Nb2Ni3Ga (P63/mmc)
functional: r²SCAN
magnetic moment: 0.43 μB per atom

Ba$_{3}$Ag$_{3}$Au$_{2}$ (Cmcm, orthorhombic)
functional: r²SCAN
formation energy from the elements: -0.51 eV atom⁻¹

CuCdAlS$_{3}$ (Cm, monoclinic)
functional: PBEsol, with HSE06's band energies
remark: not converged
μ$_{n}$ from full matrix elements, maximum over axes: 470 cm²/Vs

Ca$_{2}$Pt$_{3}$Sn$_{5}$ (Cmc2$_{1}$, orthorhombic)
functional: r²SCAN
G-modulus: 42 GPa
Young's modulus E: 109 GPa

Zn$_{2}$Ni$_{3}$O$_{8}$ (C2/m, monoclinic)
functional: strained cells' levels (r2SCAN, without spin-orbit coupling)
deformation potential E$_{def}$ of the valence band: 1.9 eV

BeAs$_{2}$ (I4$_{1}$22, tetragonal)
functional: Boltzmann equation in r2SCAN+rVV10
relative coherence contribution to the lattice thermal conductivity at 300 K (BTE, r2SCAN): 0.65 %
ratio of the largest to the smallest principal lattice thermal conductivity at 300 K in r2SCAN with van der Waals interactions: 1.2
smallest principal value of the lattice thermal conductivity tensor at 300 K from r²SCAN with van der Waals interactions: 9.76 W/(m·K)
mean relative phonon linewidth at 300 K (dispersion-corrected r2SCAN): 1.2 %
κ$_{l}$,avg (300 K, phonon BTE, r2SCAN): 10.41 W/(m·K)

CdBeSe2 (Pna21)
functional: r2SCANh
formation energy from the elements: -0.86 eV atom⁻¹

Tl$_{2}$B$_{12}$H$_{12}$ (Fm-3, cubic)
functional: HSE
theoretical energy gap: 5.22 eV

GdAgTe$_{2}$ (P-42$_{1}$m, tetragonal)
functional: r2SCAN+rVV10
formation energy from the elements: -1.06 eV atom⁻¹

AgCuZrTe$_{3}$ (C2/m, monoclinic)
functional: TASK
TASK-calculated energy separation between the lowest direct gap and the fundamental gap: 0.11 eV

chalcopyrite ZnGeSb$_{2}$
functional: r²SCAN
bulk modulus B$_{0}$: 53 GPa

LiScO$_{2}$ (I4$_{1}$/amd, tetragonal)
functional: a thermal average over PBEsol's bands (fitted to HSE06's)
electron conductivity effective mass (HSE06): 0.696 mₑ

AgCd2BS4 (Pmn21), (210) surface
functional: r²SCAN
surface energy per unit area: 0.34 J/m2

Hf$_{3}$AlO(130) slab (Cmcm, orthorhombic)
functional: GGA-PBEsol
work function Φ: 3.95 eV

Ba3GaN3 (P63/m), temperature: 900, bands: hse06, doping: 19
functional: Boltzmann transport at a constant relaxation time (r2SCAN's bands fitted to HSE06's, with spin-orbit coupling)
thermopower at 900 K for 10¹⁹ cm⁻³ hole doping within the constant scattering time approximation: 566 uV/K
transport effective mass at a hole density of 10¹⁹ cm⁻³ and 900 K: 1.78 mₑ
hole Fermi-surface complexity factor (carrier density 10¹⁹ cm⁻³, T = 900 K): 1.9
(S²σ)_max for hole doping (CRTA, τ = 10 fs, T = 900 K): 46.4 μW/(cm K²)
peak thermoelectric power factor (PF) for holes along the most favourable axis at 900 K with a constant relaxation time of 10 fs: 118.8 μW/(cm K²)
ratio of the maximum p-type power factor along the best axis to the worst-axis power factor at the same carrier concentration and 900 K: 10.4

Sc$_{3}$P$_{2}$Te (Immm, orthorhombic)
functional: r²SCAN
ratio of the two largest principal plasma energies (smaller/larger): 0.95
solar absorption efficiency of a flat surface: 62 %
visible light transmittance of a film 10 nm thick: 43 %
−ε$_{1}$/ε$_{2}$ at 633 nm: 0.00
spectral reflectance at 633 nm: 33 %
reflectivity difference ΔR between polarisations at λ = 633 nm: 3 points

ordered ZnSe$_{0.8}$S$_{0.2}$(11-20) slab (P3m1, trigonal)
functional: r2SCAN+rVV10
surface energy per unit area: 0.51 J/m2

GeSiTe$_{3}$ (P-31m, trigonal)
functional: r2SCAN+D4
bulk modulus B$_{0}$: 28 GPa

Cs$_{2}$Na$_{2}$B$_{10}$O$_{17}$ (C2/c, monoclinic)
functional: r²SCAN
G-modulus: 25 GPa
Young's modulus E: 61 GPa

Mg4CdSe5 (I-4), (210) surface
functional: r2SCAN+rVV10
valence band maximum below the vacuum level: 6.38 eV

MnSn$_{4}$ (I4/mmm, tetragonal)
functional: r²SCAN
volume per atom: 25.6 Å3/atom

ZnAl$_{2}$O$_{4}$ spinel, gap: HSE06, wavelength: 589, thickness: 500
functional: an independent-particle absorption spectrum (r2SCAN, shifted to HSE06's gap)
theoretical offset of the absorption edge above E$_{g}$: 0.01 eV
refractive index n (λ = 589 nm): 1.75
Δn(589 nm): 0.000
experiment: refractive index = 1.805 (spinel, at 589 nm, artificial)

Na$_{4}$ZnTeO$_{6}$ (C2, monoclinic)
functional: r²SCAN
G-modulus: 54 GPa
Young's modulus E: 136 GPa

Rh$_{2}$In$_{5}$(11-3) slab (C2/m, monoclinic)
functional: r2SCAN+rVV10
surface energy per unit area: 1.08 J/m2